DFT results

thermal ALD of NiSi on Ni/Si-terminated NiSi(111) using Ni(CH2CHCH2)2 and then SiH3N(CH3)2, doses: 10 Pa for 2 s then 100 Pa for 10 s, with 5 s purges; a mean-field microkinetic model on r²SCAN+rVV10//rev-vdW-DF2 (worse than guessing on published processes) (remark: this model missed its lab check; growth from the precursor alone may be false; the model has no sink for the precursor's carbon, so any that stays limits growth; self-limited growth, off the film's composition, with solid C favoured); net growth per cycle (GPC) of Ni at 300 °C 2.1 atoms/nm²; net growth per cycle (GPC) of Si at 300 °C 4.2 atoms/nm²